DFT results

1. Ca₂Cl₇Rb₃ [#139]: r2SCAN+rVV10 harmonic mean of the directional hole effective masses 2.127 m_e
2. CuLiS [#216]: PBEsol harmonic mean of the directional hole effective masses 0.441 m_e, shear modulus (VRH average) 45.24 GPa, VRH Young's modulus 113.6 GPa, C11 127.0 GPa, C12 52.42 GPa
3. HgPbSe₂, two-dimensional structure, biaxial in-plane strain ε = +0.75%: r2SCAN harmonic mean of the directional hole effective masses 0.103 m_e, elastic strain energy 0.848 meV per atom, average in-plane stress σ_2D (+ tensile, − compressive) 0.484 N/m
4. Ca₂O₈P₂Sr [#166]: vdW-DF-cx harmonic mean of the directional hole effective masses 1.934 m_e
5. Al₄GaSb₅ [#8]: r2SCAN harmonic mean of the directional hole effective masses 0.177 m_e
6. α-aluminium fluoride: revPBE (remark: doubtful) harmonic mean of the directional hole effective masses 3.327 m_e
7. tantalum(V) nitride [#44], (001) biaxial strain, ε = +1.5%: r2SCAN harmonic mean of the directional hole effective masses 1.298 m_e, elastic strain energy 8.388 meV per atom, average in-plane stress (σ_xx + σ_yy)/2 (tensile > 0) 7.901 GPa
8. BiGe₂InTe₅ [#156]: LAK (remark: doubtful: the gap is so narrow that the bands may be inverted) harmonic mean of the directional hole effective masses 0.381 m_e
9. BiNaO₂ [#166]: PBEsol harmonic mean of the directional hole effective masses 2.093 m_e
10. aluminum nitride, two-dimensional structure: r2SCAN harmonic mean of the directional hole effective masses 1.489 m_e
11. Ga₄S₂SeTe [#160]: PBE+D3(BJ) harmonic mean of the directional hole effective masses 0.260 m_e
12. HfSnS4 [P-3m1], -0.8% uniaxial strain along [11-20]: r2SCAN harmonic mean of the directional hole effective masses 0.930 m_e
13. Ge₂O₆SnTi [#160]: PBE harmonic mean of the directional hole effective masses 2.222 m_e
14. O₆SnSr₂Ti [#225]: PBEsol (remark: doubtful) harmonic mean of the directional hole effective masses 1.091 m_e
15. lutetia [#167]: TPSS (remark: doubtful: the result may have an error that comes from the set-up or the analysis) harmonic mean of the directional hole effective masses 1.309 m_e
16. C₃SiSn [#160], P = 12 GPa: LDA harmonic mean of the directional hole effective masses 0.470 m_e
17. Pb2ZrTiO6 [Amm2], +2% uniaxial strain along [100]: PBEsol harmonic mean of the directional hole effective masses 0.544 m_e, elastic strain energy 2.635 meV per atom, σ (uniaxial, tension positive) 3.228 GPa
18. InAgTi2O6 [I-42m]: PBE harmonic mean of the directional hole effective masses 2.209 m_e
19. Al₂N₃Y [#8]: GLLB-SC harmonic mean of the directional hole effective masses 3.647 m_e
20. PbTiO3 [Pm-3m], at 5 GPa: LDA harmonic mean of the directional hole effective masses 0.392 m_e
21. GaSbSe₃ [#62]: PBEsol+D3(BJ)-ATM harmonic mean of the directional hole effective masses 0.490 m_e
22. FeSi-type osmium monosilicide: PBE (remark: doubtful) harmonic mean of the directional hole effective masses 1.189 m_e
23. BiLiO₆Pb₂ [#146], (0001) biaxial strain, ε = -0.5%: PBEsol harmonic mean of the directional hole effective masses 1.927 m_e, elastic strain energy 0.500 meV per atom, average in-plane stress (σ_xx + σ_yy)/2 (tensile > 0) -0.863 GPa
24. HfO₆Pb₂Sn [#107]: PBE harmonic mean of the directional hole effective masses 0.686 m_e